LiMo₂O₄ in No. 74 | r²SCAN+U+rVV10 | volume per atom 11.7 Å^3/atom
Ga₄LaSr in No. 191, (101̄2) surface plane | DFT (r2SCAN) | surface energy γ 0.92 J/m^2
cinnabar-type HgSe, gap: HSE06, wavelength: 589, thickness: 500 | r²SCAN with spin-orbit coupling, by independent particles and with the shift to HSE06's gap, at long wavelengths | static refractive index (independent-particle approximation with spin-orbit coupling) 3.13 | Δn(ω→0) (IPA+SOC) 0.256
B₄La₂Rh₅ in No. 69 | DFT (r2SCAN) | bulk modulus K 186 GPa